| Crystal | Case | Theory | Remark | Result |
|---|---|---|---|---|
| amorphous GaZnO_x (Ga/Zn = 5/1) | O atom (bonded to 2 Ga and 1 Zn; 3.31 Å from the defect) at an O vacancy (charge 0; the missing O was bonded to 3 Ga; nearest metals Ga at 1.6 Å, Ga at 1.7 Å, Ga at 2.1 Å, Zn at 2.8 Å and Ga at 3.0 Å) | r2SCAN | such values missed their lab check; a learned potential made the glass | C_Q(¹⁷O) 4.63 MHz; quadrupolar asymmetry 0.41 |
| amorphous mixed oxide of indium, gallium and zinc in the atomic proportions 1:4:1 | O atom (bonded to 1 In and 2 Ga at 1.82 to 2.14 Å), pristine, quenched model 3 | HSE06 on r2SCAN geometries | such values missed their lab check; a learned potential made the glass | C_Q(¹⁷O) 5.69 MHz |
| amorphous Ga2O3 | O atom (bonded to 3 Ga; 2.29 Å from the defect) at an O vacancy (charge +2; the missing O was bonded to 3 Ga; nearest metals Ga at 2.4 Å, Ga at 2.5 Å, Ga at 2.7 Å, Ga at 3.1 Å and Ga at 3.7 Å) | LAK on r2SCAN geometries | such values missed their lab check; a learned potential made the glass; includes a lasting rearrangement of the glass | C_Q(¹⁷O) 5.11 MHz |
| amorphous mixed oxide of indium, gallium and zinc in the atomic proportions 2:1:3 | O atom (bonded to 2 In, 1 Ga and 1 Zn; to 1 In, 1 Ga and 1 Zn without the defect; 3.96 Å from the defect) at an O vacancy with one H 2.2 Å away (charge -1; as H on metal; the missing O was bonded to 1 Ga and 2 Zn; the metals nearest to the vacant site are In at 1.6 Å, In at 1.8 Å, Ga at 2.5 Å, Zn at 2.6 Å and Zn at 3.2 Å) | LAK on r2SCAN geometries | such values missed their lab check; a learned potential made the glass; the structure isn't a minimum in HSE06; metals trap two of the electrons, and in HSE06 such forms are almost never as stable as charge +1; includes a lasting rearrangement of the glass | C_Q(¹⁷O) 3.03 MHz |
| amorphous InGaO_x (In/Ga = 2/1) | O atom (bonded to 1 In and 2 Ga at 1.89 to 2.12 Å), pristine, quenched model 3 | r2SCAN | such values missed their lab check; a learned potential made the glass | C_Q(¹⁷O) 5.41 MHz; quadrupolar asymmetry 0.34 |
| amorphous mixed oxide of indium, gallium and zinc in the atomic proportions 3:1:1 | O atom (bonded to 4 In; 3.23 Å from the defect) at an O vacancy with one H 2.9 Å away (charge -1; as H on metal; the missing O was bonded to 2 In, 1 Ga and 1 Zn; the metals nearest to the vacant site are In at 1.4 Å, Ga at 1.7 Å, In at 2.5 Å, Zn at 2.5 Å and In at 3.6 Å) | HSE06 on r2SCAN geometries | such values missed their lab check; a learned potential made the glass; metals trap two of the electrons, and in HSE06 such forms are almost never as stable as charge +1 | C_Q(¹⁷O) 5.30 MHz |
| amorphous InZnO_x (In/Zn = 2/1) | O atom (bonded to 3 In and 1 Zn; 2.69 Å from the defect) at interstitial H (charge +1; as a hydroxyl; nearest metals In at 2.6 Å, In at 2.6 Å, In at 2.7 Å, Zn at 2.8 Å and Zn at 2.9 Å) | LAK on r2SCAN geometries | such values missed their lab check; a learned potential made the glass | C_Q(¹⁷O) 2.60 MHz |
| amorphous In-Zn oxide (In:Zn = 1:5) | O atom (bonded to 4 Zn at 1.94 to 2.03 Å), defect-free, quenched sample 4 | r2SCAN | such values missed their lab check; a learned potential made the glass | C_Q(¹⁷O) -2.07 MHz; quadrupolar asymmetry 0.25 |
| amorphous In-Ga-Zn oxide (In:Ga:Zn = 10:1:1) | O atom (bonded to 4 In; 3.28 Å from the defect) at interstitial H (charge -1; as H on metal; nearest metals Ga at 1.6 Å, In at 2.9 Å, In at 3.1 Å, Zn at 3.2 Å and In at 3.3 Å) | HSE06 on r2SCAN geometries | such values missed their lab check; a learned potential made the glass; the structure isn't a minimum in HSE06; usually not the lowest form at this charge | C_Q(¹⁷O) -2.87 MHz |
| amorphous mixed oxide of indium, gallium and zinc in the atomic proportions 4:1:1 | O atom (bonded to 2 In and 1 Ga; 3.09 Å from the defect) at an O vacancy with one H 4.2 Å away (charge -1; as H on metal; the missing O was bonded to 1 In and 2 Ga; the metals nearest to the vacant site are Zn at 1.7 Å, In at 1.8 Å, In at 2.3 Å, In at 2.4 Å and Ga at 3.5 Å) | LAK on r2SCAN geometries | such values missed their lab check; a learned potential made the glass; metals trap two of the electrons, and in HSE06 such forms are almost never as stable as charge +1 | C_Q(¹⁷O) 3.53 MHz |
| amorphous InGaO_x (In/Ga = 3/1) | O atom (bonded to 3 In; 2.82 Å from the defect) at an O vacancy (charge 0; the missing O was bonded to 4 In; nearest metals In at 1.8 Å, In at 2.0 Å, In at 2.4 Å, In at 2.6 Å and In at 3.3 Å) | LAK on r2SCAN geometries | such values missed their lab check; a learned potential made the glass; it may ionize in a larger cell | C_Q(¹⁷O) 4.85 MHz |
| amorphous mixed oxide of indium, gallium and zinc in the atomic proportions 2:3:1 | O atom (bonded to 2 In and 1 Ga; 2.99 Å from the defect) at an O vacancy with one H 2.5 Å away (charge -1; as H on metal; the missing O was bonded to 2 In, 1 Ga and 1 Zn; the metals nearest to the vacant site are In at 1.6 Å, Ga at 1.7 Å, Zn at 2.3 Å, In at 2.6 Å and In at 3.5 Å) | LAK on r2SCAN geometries | such values missed their lab check; a learned potential made the glass; metals trap two of the electrons, and in HSE06 such forms are almost never as stable as charge +1 | C_Q(¹⁷O) 5.76 MHz |